Simulation summary

| formula | symmetry | method | remark | electron effective mass [electron masses] |
|---|---|---|---|---|
| rhombohedral Ca₄MgTe₅ | R-3m, #166 | DFT-r2SCAN | - | 0.40 |
| ZnPb2Br5Cl | Cm | DFT-r2SCAN | - | 0.55 |
| monoclinic SrOBr | C2/m, #12 | DFT (LDA) | doubtful | 1.86 |
| hexagonal Li₂Sr₂PAs | P-6m2, #187 | DFT-r2SCAN | - | 0.45 |
| TiSi3C4 | Pmm2 | DFT-r2SCAN | - | 0.47 |
| trigonal Be₂CdZnSe₄ | P3m1, #156 | DFT-HSE06 | - | 0.19 |
| rhombohedral CaSb₂S₄ | R-3m, #166 | rev-vdW-DF2 | - | 0.27 |
| GaAl3As2Sb2 | P-4m2 | DFT-PBEsol | - | 0.08 |